| Compound | Space group | Case | Method | Remark | Result |
|---|---|---|---|---|---|
| FeCoPd2P2 | P-4m2 | point defect Cl_P, substitution level 1/8 | r2SCAN meta-GGA | - | density of states within about 0.4 eV of the Fermi level 0.450 states/eV per atom |
| CdZnIn4O8 | R3m | neutral point defect V_In (6-fold site), periodic cell with 28 atoms | HSE06 hybrid DFT | doubtful | calculated widest gap near the Fermi level 0.298 eV |
| Mg2Cd2S3Te | P3m1 | P substituting for Te, 1 in 4 | r2SCAN meta-GGA | - | substitution energy 1.05 eV |
| Ti5AlSb2(101) | I4/mcm | 11.5 Å thick film | r2SCAN meta-GGA | - | mean distance to the nearest neighbour 2.715 Å; distance between the film's outermost nuclei 10.34 Å; shortest distance between two atoms 2.630 Å |
| VPd9Al2 | P4/mmm | point defect Co_Pd (site 1 of 4), substitution level 1/36 | DFT (PBEsol) | - | substitution energy 0.47 eV |
| CoNi3Cu10 | C2 | - | DFT (PBEsol) | - | magnetic moment 0.12 μB/atom |
| Mg2Pt5Au | Pbam | neutral Au vacancy, 32-atom cell, from the pure elements | HSE06 hybrid DFT | doubtful: it includes the strain energy of another functional's geometry | formation energy 1.49 eV |
| LuSn2 | - | (001) surface slab, about 8 Å thick, with yttrium in place of the outermost lutetium | vdW-DF-C09 | - | work function 3.59 eV |
| TbNi2B2C(100) | I4/mmm | 7.0 Å thick film | HSE12 | - | calculated band gap 0.00 eV |
| Sn2Si3C4Ge(010) | Imm2 | 6.9 Å thick film | HSE06 hybrid DFT | - | calculated band gap 0.00 eV |
| CdZn5S5Se | Cm | - | r2SCAN meta-GGA | - | lattice constant a 17.01 Å; lattice constant b 3.879 Å; lattice constant c 7.828 Å |
| chalcopyrite ZGP | I-42d | point defect Pb_Zn, substitution level 1/8 | optB88-vdW | doubtful: it includes the strain energy of another functional's geometry | substitution energy 2.74 eV |
| Ga2BP3 | P3m1 | - | r2SCAN meta-GGA | - | calculated smallest direct gap 1.154 eV |
| BaSrGeO4 | P21/m | point defect La_Ba, La doping level: 12.5% | r2SCAN meta-GGA | - | calculated widest gap near the Fermi level 4.325 eV; calculated gap between filled and empty levels 0.000 eV |
| NbCu2 | P63/mmc | - | PET-MAD-S 1.6 (machine-learned potential) | - | elastic constant C44 71.38 GPa; Poisson's ratio (Hill average) 0.325; longitudinal speed of sound in a polycrystal 5.655 km/s; transverse speed of sound in a polycrystal 2.878 km/s; elastic Debye temperature 402.2 K |
| tetragonal molybdenum dioxide(110) | - | 6.5 Å thick film | r2SCAN meta-GGA | - | mean distance to the nearest neighbour 1.942 Å; distance between the film's outermost nuclei 5.914 Å; shortest distance between two atoms 1.877 Å |